Computed values

Within DFT-PBEsol, Sm<sub>4</sub>SbSe<sub>3</sub> (#139) ((001) biaxial strain, ε = -2%) is found to have a cell volume per atom of 26.8 Å3/atom.